Computed values

Q: What does HSE06 on r2SCAN geometries give for Li_i at the Ga core of the Lomer edge dislocation in GaAs [F-43m] (Burgers vector 1/2⟨110⟩, line along ⟨110⟩, glide plane (001), core structure: 5/7 ring, one defect per 16.0 Å of line) (remark: not checked against measurements; the crystal between the cell's cores is strongly sheared)?
A: The ground-state charge of the core-segregated defect, Fermi level 47% of the gap above the valence band edge is 1 e and the most stable charge state in the bulk with the Fermi level 47% of the way up the gap is 1 e.

Q: What does HSE06 on r2SCAN geometries give for an interstitial Ir atom in low-density a-SiO2 (EF at midgap) (remark: not checked against measurements; the glass is a bond-switching model)?
A: The energetically favored charge state is 0.00 e.

Q: What does HSE06 on r2SCAN geometries give for B-site Au in the core of the 90° B-core Shockley partial in BAs [F-43m] (Burgers vector 1/6⟨112⟩, line along ⟨110⟩, glide plane (111), core structure: glide set, with the double-period reconstruction, one defect per 13.5 Å of line) (remark: not checked against measurements)?
A: The most stable charge state at the dislocation core with the Fermi level at mid-gap is 0.00 e, the stable q (bulk site, EF − EV = Eg/2) is -1 e, the charge transition level ε(+1/0) at the dislocation core, relative to the bulk VBM is 0.59 eV, the charge transition level ε(+1/0) in the bulk, relative to the VBM is 0.21 eV, the charge transition level ε(0/-1) in the bulk, relative to the VBM is 0.70 eV and the charge transition level ε(-1/-2) in the bulk, relative to the VBM is 1.36 eV.

Q: What does HSE06 on r2SCAN geometries give for Mg on Si's site at the Si core of the Lomer edge dislocation in SiC [F-43m] (Burgers vector 1/2⟨110⟩, line along ⟨110⟩, glide plane (001), core structure: 5/7 ring, one defect per 12.3 Å of line) (remark: not checked against measurements; the crystal between the cell's cores is strongly sheared)?
A: The most stable charge state at the dislocation core with the Fermi level at mid-gap is -1 e, the stable q (bulk site, EF − EV = Eg/2) is -1 e, the charge transition level ε(0/-1) at the dislocation core, relative to the bulk VBM is 0.90 eV, the charge transition level ε(-1/-2) at the dislocation core, relative to the bulk VBM is 1.53 eV, the charge transition level ε(+1/0) in the bulk, relative to the VBM is 0.48 eV and the charge transition level ε(0/-1) in the bulk, relative to the VBM is 0.80 eV.

Task: estimate the HSE06 on r2SCAN geometries result for N_P substitutional defect at a 90° Shockley partial with In core in InP [F-43m] (Burgers vector 1/6⟨112⟩, line along ⟨110⟩, glide plane (111), core structure: glide set, with the double-period reconstruction, one defect per 16.7 Å of line) (remark: not checked against measurements).
Answer: ground-state charge of the core-segregated defect, Fermi level 64% of the gap above the valence band edge 0.00 e and most stable charge state in the bulk with the Fermi level 64% of the way up the gap 0.00 e

Task: estimate the HSE06 on r2SCAN geometries result for Ir interstitial in a-SrTiO3 (EF at midgap) (remark: not checked against measurements; a learned potential made the glass).
Answer: energetically favored charge state 1 e

Q: What does PBEsol on r2SCAN geometries give for an extra La atom in hydrogenated amorphous silicon carbonitride (SiCN:H) with 21% H (Fermi level at mid-gap) (remark: not checked against measurements; the glass is a bond-switching model; the guest binds to a flaw of the glass in some cells)?
A: The energetically favored charge state is 1 e.

Task: estimate the PBEsol on r2SCAN geometries result for an extra Zn atom in amorphous SrTiO3 (Fermi level at mid-gap) (remark: not checked against measurements; a learned potential made the glass).
Answer: energetically favored charge state 2 e

Task: estimate the HSE06 on r2SCAN geometries result for In interstitial in a-La2Si2O7 (EF at midgap) (remark: not checked against measurements; a learned potential made the glass).
Answer: energetically favored charge state 1 e

Task: estimate the PBEsol on r2SCAN geometries result for Pt interstitial in a-InGaZnO4 (EF at midgap) (remark: not checked against measurements; a learned potential made the glass).
Answer: energetically favored charge state 2 e

Task: estimate the PBEsol on r2SCAN geometries result for an extra Co atom in amorphous Si4O5N2 (Fermi level at mid-gap) (remark: not checked against measurements; a learned potential made the glass; charge or spin leaves the guest in some cells).
Answer: energetically favored charge state 0.00 e

Q: What does HSE06 on r2SCAN geometries give for an extra La atom in amorphous ZrSiO4 (Fermi level at mid-gap) (remark: not checked against measurements; a learned potential made the glass)?
A: The energetically favored charge state is 3 e.

Q: What does PBEsol on r2SCAN geometries give for K interstitial in a-HfAl2O5 (EF at midgap) (remark: not checked against measurements; a learned potential made the glass)?
A: The energetically favored charge state is 1 e.

Q: What does r2SCAN+rVV10 on r2SCAN geometries give for an extra W atom in amorphous TiO2 (Fermi level at mid-gap) (remark: not checked against measurements; a learned potential made the glass)?
A: The energetically favored charge state is 6 e.

Task: estimate the HSE06 on r2SCAN geometries result for interstitial Ni at the 30° Shockley partial in Ge [Fd-3m] (Burgers vector 1/6⟨112⟩, line along ⟨110⟩, glide plane (111), core structure: glide set, with its core atoms paired along the line, one defect per 16.1 Å of line) (remark: not checked against measurements; an electronic state is unsure).
Answer: most stable charge state at the dislocation core with the Fermi level at mid-gap 0.00 e and stable q (bulk site, EF − EV = Eg/2) 0.00 e

Task: estimate the DD-PBE0 on r2SCAN geometries result for Al interstitial in a-La2Hf2O7 (EF at midgap) (remark: not checked against measurements; a learned potential made the glass).
Answer: energetically favored charge state 3 e

Task: estimate the r2SCAN+rVV10 on r2SCAN geometries result for an extra In atom in amorphous SiOₓ with x = 1.75 (EF at midgap) (remark: not checked against measurements; the glass is a bond-switching model).
Answer: energetically favored charge state 1 e

Task: estimate the HSE06 on r2SCAN geometries result for Li on Ga's site at the perfect basal screw dislocation in GaN [P63mc] (Burgers vector 1/3⟨11-20⟩, line along ⟨11-20⟩, core structure: shuffle set, in the middle of a six-membered ring, one defect per 12.7 Å of line) (remark: not checked against measurements).
Answer: most stable charge state at the dislocation core with the Fermi level at mid-gap -2 e, stable q (bulk site, EF − EV = Eg/2) -2 e, charge transition level ε(0/-1) at the dislocation core, relative to the bulk VBM 0.86 eV, charge transition level ε(-1/-2) at the dislocation core, relative to the bulk VBM 1.56 eV, charge transition level ε(0/-1) in the bulk, relative to the VBM 0.48 eV and charge transition level ε(-1/-2) in the bulk, relative to the VBM 1.14 eV

Task: estimate the PBEsol on r2SCAN geometries result for Ni interstitial in a-Si4O5N2 (EF at midgap) (remark: not checked against measurements; a learned potential made the glass).
Answer: energetically favored charge state 0.00 e

Q: What does HSE06 on r2SCAN geometries give for an extra Zn atom in amorphous Zn2SiO4 (Fermi level at mid-gap) (remark: not checked against measurements; a learned potential made the glass)?
A: The energetically favored charge state is 2 e.

Q: What does HSE06 on r2SCAN geometries give for Cd_Si at the 30° Shockley partial in Si [Fd-3m] (Burgers vector 1/6⟨112⟩, line along ⟨110⟩, glide plane (111), core structure: glide set, with its core atoms paired along the line, one defect per 15.4 Å of line) (remark: not checked against measurements)?
A: The most stable charge state at the dislocation core with the Fermi level at mid-gap is 0.00 e, the stable q (bulk site, EF − EV = Eg/2) is -1 e, the charge transition level ε(0/-1) at the dislocation core, relative to the bulk VBM is 0.79 eV, the charge transition level ε(+1/0) in the bulk, relative to the VBM is 0.20 eV, the charge transition level ε(0/-1) in the bulk, relative to the VBM is 0.47 eV and the charge transition level ε(-1/-2) in the bulk, relative to the VBM is 0.83 eV.

Task: estimate the HSE06 on r2SCAN geometries result for an extra Ti atom in hydrogenated amorphous silicon carbonitride (SiCN:H) with 21% H (Fermi level at mid-gap) (remark: not checked against measurements; the glass is a bond-switching model; no lower charge was tried; the guest binds to a flaw of the glass in some cells).
Answer: energetically favored charge state 0.00 e

Q: What does HSE06 on r2SCAN geometries give for one Sc interstitial in FSG (SiOF) with 7% F (EF at midgap) (remark: not checked against measurements; the glass is a bond-switching model)?
A: The energetically favored charge state is 1 e.

Task: estimate the r2SCAN meta-GGA result for Co interstitial in a-La2O3 (EF at midgap) (remark: not checked against measurements; a learned potential made the glass).
Answer: energetically favored charge state 1 e